Simulation summary

With r²SCAN+rVV10, we obtain for calcioaravaipaite (Ca2PbAlF9) a one-dimensional rms displacement of Ca atoms at 298 K of 0.082 Å, a one-dimensional rms displacement of Pb atoms at 298 K of 0.106 Å, a one-dimensional rms displacement of Al atoms at 298 K of 0.081 Å and a one-dimensional rms displacement of F atoms at 298 K of 0.111 Å.
With r²SCAN + spin-orbit coupling, we obtain for conduction-band electrons in cubic NdAlO3 a Seebeck coefficient at 900 K and a carrier concentration of 1e+18 cm⁻³ of -586 μV K⁻¹, a Seebeck coefficient at 900 K and a carrier concentration of 1e+19 cm⁻³ of -389 μV K⁻¹, a Seebeck coefficient at 900 K and a carrier concentration of 1e+20 cm⁻³ of -200 μV K⁻¹ and a Seebeck coefficient at 900 K and a carrier concentration of 1e+21 cm⁻³ of -64 μV K⁻¹.
Calculations on PtGeTe (space group P2_13, No. 198) (300 K) with r2SCAN meta-GGA yield a third-order force as a percentage of the second-order force for classical thermal displacements of 14, a % of heat-carrying phonon scattering from 4ph processes of 3 and a tunnelling contribution as a percentage of thermal conductivity of 0.00.
With r²SCAN and r²SCAN+rVV10, we obtain for Au3NbTe2Se2 (space group Cmm2, No. 35) a na of 3.057, an index of refraction for b-polarized light of 3.037 and a refractive index for polarisation parallel to the c-axis of 2.968.
With HSE06 + spin-orbit coupling, we obtain for electrons in Cd5Te4S (space group R3m) a max. power factor/τ (T = 300 K) of 1.3 ×10¹⁰ W/(m K² s), a max. power factor/τ (T = 600 K) of 3.6 ×10¹⁰ W/(m K² s) and a max. power factor/τ (T = 900 K) of 6.0 ×10¹⁰ W/(m K² s).
With r²SCAN + spin-orbit coupling, we obtain for p-type conduction in BaPtF (space group R-3m, No. 166) (remark: The undoped crystal's own electrons and holes change the coefficient by 10 μV/K or more up to 10¹⁹ per cm³ at 600 K and up to 10²⁰ at 900 K, and the second set's often at heavier doping and lower temperature too. Those values, of which some even have their sign reversed, hang on the gap, and on giving electrons and holes the same relaxation time. r2SCAN usually makes a gap too narrow. HSE06 gives these bands a gap of 0.75 eV) a max. power factor/τ (T = 300 K) of 26 ×10¹⁰ W/(m K² s), a max. power factor/τ (T = 600 K) of 37 ×10¹⁰ W/(m K² s) and a max. power factor/τ (T = 900 K) of 44 ×10¹⁰ W/(m K² s).
With r²SCAN+rVV10, we obtain for La3AlVSe7 (space group P6_3, No. 173) (remark: without LO-TO splitting) a maximum zone-center phonon frequency (no LO-TO splitting) of 389 cm⁻¹.
Calculations on conduction-band electrons in Mg2Ge2As3P (space group C2, No. 5) with HSE06 + spin-orbit coupling yield a max. power factor/τ (T = 300 K) of 23 ×10¹⁰ W/(m K² s), a max. power factor/τ (T = 600 K) of 66 ×10¹⁰ W/(m K² s) and a max. power factor/τ (T = 900 K) of 100 ×10¹⁰ W/(m K² s).
Calculations on CaRu2P2 (space group I4/mmm) with r2SCAN meta-GGA yield a one-dimensional rms displacement of Ca atoms at 298 K of 0.089 Å, a one-dimensional rms displacement of Ru atoms at 298 K of 0.064 Å and a one-dimensional rms displacement of P atoms at 298 K of 0.072 Å.
Calculations on PtP2O6F2 (space group P-3) with r²SCAN+rVV10 and r²SCAN yield a frequency of the strongest IR mode of 1037 cm⁻¹, an intensity of the strongest IR band of 6098 km/mol, a combined IR intensity of all vibrational modes of 8446 km/mol and a highest polar longitudinal optical phonon frequency of 1187 cm⁻¹.
With r2SCAN meta-GGA, we obtain for Cu2HgSnSe3S (space group Cm) a root mean square displacement (RMSD) of Cu along the crystallographic a axis at 298 K of 0.145 Å, an rms displacement u_rms of Cu along [010] at T = 298 K of 0.135 Å, a root mean square atomic displacement (Cu, ∥ c, 298 K) of 0.148 Å, a root mean square displacement (RMSD) of Hg along the crystallographic a axis at 298 K of 0.164 Å, an rms displacement u_rms of Hg along [010] at T = 298 K of 0.151 Å and a root mean square atomic displacement (Hg, ∥ c, 298 K) of 0.154 Å.
With r²SCAN+rVV10, we obtain for YMnInSe3 (space group Cmcm, No. 63) (remark: has imaginary modes) a most negative vibrational frequency of the lattice of -17 cm⁻¹, an ω_max of 264 cm⁻¹ and a highest long-wavelength LO phonon frequency ωLO of 263 cm⁻¹.